Computed values

compound, symmetry, method, result
Ba3 F2 O5 Y2, I4/mmm, r2SCAN, elastic constant C11 150 GPa; elastic constant C12 70.5 GPa; elastic constant C13 58.8 GPa; elastic constant C33 152 GPa; elastic constant C44 27.7 GPa; elastic constant C66 52.4 GPa
Au1 Ga1 Mg6, I4/mmm, r2SCAN, number of electrons in occupied 5d states per Au atom 9.8; centroid of the occupied Au 5d PDOS (EF = 0) -5.12 eV; number of electrons in occupied 4s states per Ga atom 1.8; centroid of the occupied Ga 4s PDOS (EF = 0) -6.21 eV; number of electrons in occupied 4p states per Ga atom 3.5; centroid of the occupied Ga 4p PDOS (EF = 0) -2.85 eV
Ho3NTe3, P21/c, r²SCAN+rVV10, formation energy -1.79 eV/atom
K2Y2US6, C2/m, r²SCAN+rVV10, energy above the ground-state hull 20 meV per atom; cohesive energy (E_coh) 5.26 eV/atom; density 3.70 g cm⁻³; formation energy per atom including spin-orbit coupling -2.075 eV/atom